MACE-MPA-0 (machine-learned potential) run on PdPt₇Ge₃Si₅ (space group Pm), neutral Pt vacancy defect (Vac_Pt) (next to 4 Ge, 4 Pt and 2 Si), 32 atoms per supercell, pure elements as reference finished: formation energy = 1.23 eV
GGA-PBEsol run on Fe₂ThGe₂ (space group I4/mmm), (101) surface, 11.3 Å thick film finished: work function = 4.67 eV
r²SCAN run on Mo, substitutional Zr dopant (Zr_Mo), 1/32 substitution finished: density of states within about 0.4 eV of the Fermi level = 0.592 states/eV per atom
r2SCAN+SOC run on Nb6Mo5Al (space group Immm), (001) surface, 6.8 Å film finished: calculated band gap = 0.00 eV
GGA-PBEsol run on ordered Hf₀.₅Ti₁.₅Mn (space group P4/mmm), (101) surface, 8.6 Å thick film finished: mean distance to the nearest neighbour = 2.523 Å, distance between the film's outermost nuclei = 7.433 Å, shortest distance between two atoms = 2.358 Å
DFT-LDA run on Pb₄MgSe₅ (space group C2/m), (100) surface, 6.1 Å thick film finished: ionization energy = 4.84 eV
GGA-PBEsol run on TaAlPb₂O₆ (space group Fm3̄m), neutral Pb vacancy defect (Vac_Pb), 30 atoms per supercell, pure elements as reference finished: formation energy = 4.13 eV
GGA-PBEsol run on Au3Cu2Ge (space group P4/mmm) finished: calculated band gap = 0.00 eV
MS-B86bl run on CoSe₂, film with its surfaces parallel to the (001) planes, approx. thickness 10 Å, Te instead of the outermost Se finished: calculated band gap = 0.00 eV
HSE run on SnHfZn₄O₈ (space group P2/m), neutral O vacancy defect (Vac_O) (next to 2 Hf and 2 Zn), 28-atom host supercell finished: calculated widest gap near the Fermi level = 2.504 eV, calculated gap between filled and empty levels = 2.504 eV
r²SCAN run on Mo₂WO₆ (space group P4₂/mnm), (001) surface, 4.0 Å thick film finished: mean distance to the nearest neighbour = 1.952 Å, distance between the film's outermost nuclei = 2.546 Å, shortest distance between two atoms = 1.935 Å
r²SCAN run on HfTiO4 (space group Pnc2), Pd substituting for Ti, 1 in 4 finished: lattice constant a = 5.074 Å, lattice constant b = 4.762 Å, lattice constant c = 5.612 Å, mean distance from the doped site to its 4 nearest neighbours = 2.001 Å, change in volume per atom = 0.218 %